Simulation summary

F/Mo3Si(110) adlayer system with atomic F on the Si termination, A = 1.35 nm² by r²SCAN+rVV10//rev-vdW-DF2 (remark: not checked against measurements; the surface itself rearranges; at best metastable in rev-vdW-DF2; may be far too high, as forms that rebuild the surface were set aside) → mean formation energy per adsorbate (20.0 per nm², against F2(g)) -3.72 eV
an adlayer of N(CH3)2 on Mo(110), 1.12 nm² cell by r²SCAN+rVV10//rev-vdW-DF2 (remark: a forced packing, past saturation) → mean formation energy per adsorbate (6.2 per nm², against CH4(g), NH3(g) and H2(g)) 1.51 eV